PBEsol run on monoclinic Ag2TeO3 (C2/m), uniaxial strain ∥ [100]: -2% finished: computed minimum vertical band gap = 0.983 eV
PBEsol run on tetragonal PbZrO3 (P4mm), -0.75% biaxial strain parallel to (001) finished: computed minimum vertical band gap = 2.647 eV
HSE06 run on SrCaHf2O6 (P4/mmm) finished: computed minimum vertical band gap = 5.386 eV
GW (G₀W₀@PBE) run on rhombohedral Al2PAs (R3m), uniaxial strain ∥ [0001]: +3% finished: computed minimum vertical band gap = 2.908 eV